DFT results

Within r2SCAN+rVV10, one H2O molecule in a-As2Se3 (at one cell's lowest site, centred 3.11 Å from the nearest atom of the undisturbed glass, closest contact H to Se 2.57 Å, at rest) (remark: a learned potential made the glass) is found to have a harmonic wavenumber of the guest with the glass held still (highest mode) of 3680 cm-1, a harmonic wavenumber of the guest with the glass held still (2nd highest mode) of 3600 cm-1, a harmonic wavenumber of the guest with the glass held still (3rd highest mode) of 1600 cm-1, a harmonic wavenumber of the guest with the glass held still (4th highest mode) of 410 cm-1, a harmonic wavenumber of the guest with the glass held still (5th highest mode) of 390 cm-1 and a harmonic wavenumber of the guest with the glass held still (6th highest mode) of 270 cm-1. One Ne atom in a-ZnSnO3 (at one cell's lowest site, centred 2.23 Å from the nearest atom of the undisturbed glass, closest contact Ne to O 2.47 Å, at rest) was studied in r2SCAN+rVV10 (remark: a learned potential made the glass; a lower site may be missing), where its harmonic wavenumber of the guest with the glass held still (highest mode) equals 280 cm-1, its harmonic wavenumber of the guest with the glass held still (2nd highest mode) equals 200 cm-1 and its harmonic wavenumber of the guest with the glass held still (3rd highest mode) equals 140 cm-1. One Xe atom in a-TiSi2O6 (at one cell's lowest site, centred 3.02 Å from the nearest atom of the undisturbed glass, closest contact Xe to O 3.22 Å, at rest) was studied in r2SCAN+rVV10 (remark: a learned potential made the glass), where its harmonic wavenumber of the guest with the glass held still (highest mode) equals 80 cm-1, its harmonic wavenumber of the guest with the glass held still (2nd highest mode) equals 50 cm-1 and its harmonic wavenumber of the guest with the glass held still (3rd highest mode) equals 40 cm-1. One NH3 molecule in amorphous Si4O5N2 (at one cell's bottleneck, in a ring of 7 Si, 3 N and 4 O atoms, centred 1.95 Å from the nearest atom of the undisturbed glass, closest contact H to O 2.32 Å, at the transition state) was studied in r2SCAN+rVV10 (remark: a learned potential made the glass), where its harmonic wavenumber of the guest with the glass held still (highest mode) equals 3590 cm-1, its harmonic wavenumber of the guest with the glass held still (2nd highest mode) equals 3560 cm-1, its harmonic wavenumber of the guest with the glass held still (3rd highest mode) equals 3460 cm-1, its harmonic wavenumber of the guest with the glass held still (4th highest mode) equals 1640 cm-1, its harmonic wavenumber of the guest with the glass held still (5th highest mode) equals 1620 cm-1 and its harmonic wavenumber of the guest with the glass held still (6th highest mode) equals 1170 cm-1.